CoH(PF3)3* → CoH(PF3)2* + PF3* on Si-terminated CoSi2(111) by harmonic transition-state theory on r²SCAN+rVV10//rev-vdW-DF2 (remark: the same calculation in rev-vdW-DF2 missed its lab check on barriers) => log₁₀ of the forward rate constant kf (s⁻¹) at 200 °C 3.1, log₁₀ of the forward rate constant kf (s⁻¹) at 300 °C 5.0, log₁₀ of the forward rate constant kf (s⁻¹) at 400 °C 6.4, log10 of the reverse rate constant in s⁻¹ at 300 °C, per site at unit coverages -7.0